DFT results

crystal & space group & method & volume [Å³ per atom] \\
\hline
Ti3Ga2O & P4132 & r²SCAN & 13.2 \\
trigonal Fe4CoAl & P3m1, No. 156 & r²SCAN & 11.8 \\
tetragonal Ca5Zn3 & I4/mcm, No. 140 & r²SCAN & 29.4 \\
orthorhombic MgGaF5 & C2221, No. 20 & r²SCAN & 11.0 \\